LaZn4 (I4/mmm), on the lattice of LaAu4 | r2SCAN | ρ × λ parallel to the c axis 16.49 10⁻¹⁶ Ω m²